Simulation summary

Formula  Method  Remark  Valence band offset (film relative to the substrate) [eV]  Conduction band offset (film relative to the substrate) [eV]
InP(110) (F-43m)/CaIn$_{2}$P$_{2}$(10-10) (P6$_{3}$/mmc) interface  r2SCAN+rVV10 with HSE06 band edges  -  -1.58  -1.34
ZrO$_{2}$(101) (P4$_{2}$/nmc)/Ba$_{2}$PbO$_{4}$(112) (I4/mmm) interface  r2SCAN+rVV10 with HSE06 band edges  -  -0.82  2.46
Al$_{2}$O$_{3}$(01-12) (R-3c)/GeF$_{2}$(101) (P2$_{1}$2$_{1}$2$_{1}$) interface  r2SCAN+rVV10 with HSE06 band edges  -  -0.46  2.60
Cu$_{2}$HgGeS$_{4}$(103) (I-42m)/ScAl$_{3}$N$_{4}$(010) (Cm) [wurtzite (11-20)] interface  r2SCAN+rVV10 with HSE06 band edges  -  1.55  -2.40
Pnma SrCaSn(001) on Fd-3m C(111)  r2SCAN+rVV10 with HSE06 band edges  -  1.34  -3.35
InGaAs$_{2}$(112) (P-4m2) [zincblende (110)]/InGaP$_{2}$(100) (P-4m2) [zincblende (110)] interface, lattice match 3  r2SCAN+rVV10 with dielectric-dependent hybrid r2SCAN band edges  not checked against measurements  0.51  -0.80
P21/m V2O5(001) on P-3m1 Ge2As2Te5(0001)  r2SCAN+rVV10 with HSE06 band edges  -  -2.40  -0.02
HfSe$_{3}$(10-1) (P2$_{1}$/m)/AlInAs$_{2}$(100) (P-4m2) [zincblende (110)] interface  r2SCAN+rVV10 with HSE06 band edges  -  1.24  0.67
Fm-3m BaF2(110) on Pm-3m Mg3NF3(100)  r2SCAN+rVV10 with HSE06 band edges  -  -4.00  -0.65
C2/m SrBi2O4(100) on F-43m LiAlSi(110)  r2SCAN+rVV10 with HSE06 band edges  -  -3.01  0.06
SrSe(100) (Fm-3m)/PdS(001) (P4$_{2}$/m) interface  r2SCAN+rVV10 with HSE06 band edges  -  -0.07  1.99
SrIn$_{2}$O$_{4}$(001) (Pnma)/CaSc$_{2}$O$_{4}$(001) (Pnma) interface  r2SCAN+rVV10 with HSE06 band edges  -  -0.24  -1.95